B2 LaZn(210) by DFT-r2SCAN => work function Φ 2.97 eV
Au2Si2Y(112) (space group No. 139) by DFT-r2SCAN => work function Φ 4.54 eV
L21 AgAuZn2(110) by DFT-r2SCAN => work function Φ 4.72 eV
AlRe(211) (space group No. 221) by DFT-r2SCAN => work function Φ 4.58 eV
B19 AuCd(011) by DFT-r2SCAN => work function Φ 4.40 eV
Pb2Y(021) (space group No. 63) by DFT-r2SCAN => work function Φ 4.06 eV
titanium (Ti) (space group No. 191), (11-20)-oriented surface by DFT-r2SCAN => work function Φ 4.47 eV [observed: Ti (P63/mmc): work function = 4.3 eV (typical literature value)]
InLaMg(10-10) (space group No. 194) by DFT-r2SCAN => work function Φ 3.66 eV
ScMgIn (space group P3m1), (11-20) surface by DFT-r2SCAN => work function Φ 3.93 eV
ZrPtP (space group P63/mmc), (10-12) surface by DFT-r2SCAN => work function Φ 4.11 eV
CuGe2P3 (space group Cc), (010) surface by DFT-r2SCAN => work function Φ 4.90 eV
NbZn(110) (space group No. 123) by DFT-r2SCAN => work function Φ 4.11 eV
B2Ru3U(11-20) (space group No. 191) by DFT-r2SCAN => work function Φ 4.05 eV
BMoW(010) (space group No. 63) by DFT-r2SCAN => work function Φ 4.64 eV
GaLa3(100) (space group No. 221) by DFT-r2SCAN => work function Φ 2.60 eV
CeOs2 (space group Fd-3m), (111) surface by DFT-r2SCAN => work function Φ 2.74 eV